Simulation summary

Q: What does DFT (r2SCAN) give for Ag6InAl [R-3]?
A: The cell parameter a is 7.726 Å and the cell length c is 8.475 Å.

Task: estimate the SevenNet-0 (machine-learned potential) result for BiSb3SeTe5 [Imm2].
Answer: enthalpy of formation -0.1 eV per atom

Q: What does DFT (PBEsol) give for Y3CuO6 [P-1, no. 2]?
A: The θ_D^el is 489.9 K.

Q: What does MACE-MPA-0 (machine-learned potential) give for CoAl5 [P-3m1, no. 164]?
A: The cell volume per atom is 15 Å^3/atom.

Q: What does HSE12s give for a Pb dopant on a Ga site in LaGa3 [P6_3/mmc, no. 194] (1 in 18)?
A: The average DOS within approximately ±0.4 eV of the Fermi level is 0.236 states/eV per atom.

Task: estimate the vdW-DF3-opt1 result for the (100) face of Sc4Ge2O [I4/mmm, no. 139] (10.3 Å film) (remark: doubtful: it includes the strain energy of another functional's geometry).
Answer: surface energy 1.4 J/m^2

Task: estimate the N12 result for CaAg3In [I4mm, no. 107] (remark: doubtful: it includes the strain energy of another functional's geometry).
Answer: enthalpy of formation -0.1 eV per atom

Task: estimate the DFT (LDA) result for a Sn dopant on an In site (site 2 of 6) in In6NP3As2 [Pm, no. 6] (1 in 12) (remark: doubtful: it includes the strain energy of another functional's geometry).
Answer: substitution energy 0.3 eV

Q: What does DFT (PBEsol) give for a neutral Cr vacancy in Hf2ZrCr2N5 [R-3m, no. 166] (40-atom cell, from the pure elements) (remark: doubtful)?
A: The E_f is 0.5 eV.

Task: estimate the DFT (LDA) result for KGaH2 [Cmcm].
Answer: theoretical band gap E_g 1.1 eV

Q: What does PBEsol+DMFT give for Sc2Ti2CBi2 [I4/mmm, no. 139]?
A: The theoretical band gap E_g is 0.0 eV.

Q: What does DFT (r2SCAN) give for neutral antisite W on the Nb sublattice in TaNbW2C3 [R3m, no. 160] (28-atom cell)?
A: The average DOS within approximately ±0.4 eV of the Fermi level is 0.441 states/eV per atom.

Task: estimate the hybrid DFT (HSE06) result for neutral interstitial Cu in ScMnF5 [C2/c, no. 15] (28-atom cell).
Answer: theoretical largest spacing between adjacent energy levels near the Fermi level 1.978 eV, theoretical HOMO-LUMO energy gap ΔE_HL 1.978 eV, total magnetic moment per cell 19 μ_B and maximum atom-resolved spin moment 4.421 μ_B

Q: What does DFT (r2SCAN) give for CaPtAl4 [Cmcm, no. 63]?
A: The average DOS within approximately ±0.4 eV of the Fermi level is 0.289 states/eV per atom.

Q: What does DFT (r2SCAN) give for Fe3In4 [C2/m, no. 12]?
A: The enthalpy of formation is 0.1 eV per atom.

Task: estimate the SCAN+rVV10 result for MoFeRhNi [I-4m2, no. 119].
Answer: average DOS within approximately ±0.2 eV of the Fermi level 0.535 states/eV per atom, average Fermi velocity 4.031 10⁵ m/s, electron spin polarization in an energy window around E_F -8.16 % and maximum atom-resolved spin moment 2.772 μ_B